Simulation summary

DFT-HSE06 gives N(O)–Ge(Si) in α-quartz silica (space group P3_221, No. 154) (charge 0, spin 1/2, about C1 symmetry, nucleus: O with 1 Si at 1.61 Å and 1 Ge at 1.73 Å, 2.84 Å from the atom with the most spin) an isotropic ¹⁷O hyperfine coupling a of -8.50 MHz, an axial ¹⁷O hyperfine coupling b (A∥ = a + 2b) of -3.37 MHz, a quadrupole coupling eQVzz/h of ¹⁷O of -6.48 MHz, a field-gradient asymmetry η of 0.34, a net spin on the atom (in its Voronoi cell) of 0.017 electrons and a net s spin on the atom (in its PAW sphere) of 0.001 electrons.
DD-PBE0 on HSE06 geometries gives the Sb(Hf) defect in ordered Hf0.5Zr0.5O2 (space group Pc, No. 7) (polar orthorhombic phase, Hf and Zr in alternate (001) planes, charge -2, spin 1/2, about C1 symmetry, nucleus: O with 2 Zr at 2.04 to 2.18 Å and 1 Sb at 2.09 Å, 4.76 Å from the atom with the most spin) (remark: this charge is never the stable one; a lower, rearranged state exists) an isotropic ¹⁷O hyperfine coupling a of -14.4 MHz, an axial ¹⁷O hyperfine coupling b (A∥ = a + 2b) of -1.46 MHz, a quadrupole coupling eQVzz/h of ¹⁷O of -3.38 MHz and a net spin on the atom (in its Voronoi cell) of 0.011 electrons.
DFT-HSE06 gives the N(i) defect in corundum (alumina) (charge +1, spin 1, about C1 symmetry, nucleus: O with 4 Al at 1.85 to 2.00 Å, 2.34 Å from the atom with the most spin) (remark: a lower, rearranged state exists; the ground state is unsure) an isotropic ¹⁷O hyperfine coupling a of -8.02 MHz, an axial ¹⁷O hyperfine coupling b (A∥ = a + 2b) of -4.02 MHz, a quadrupole coupling eQVzz/h of ¹⁷O of 2.08 MHz, a field-gradient asymmetry η of 0.56, a net spin on the atom (in its Voronoi cell) of 0.043 electrons and a net s spin on the atom (in its PAW sphere) of 0.002 electrons.
PBEsol on HSE06 geometries predicts that V(O)–V(O) in cubic yttrium oxide (charge +1, spin 1/2, about C2 symmetry, nucleus: O with 4 Y at 2.24 to 2.32 Å, 4.5 Å from the atom with the most spin, mean of 2 alike) has an isotropic ¹⁷O hyperfine coupling a of -5.20 MHz, an axial ¹⁷O hyperfine coupling b (A∥ = a + 2b) of -1.47 MHz, a quadrupole coupling eQVzz/h of ¹⁷O of -0.59 MHz and a net spin on the atom (in its Voronoi cell) of 0.024 electrons.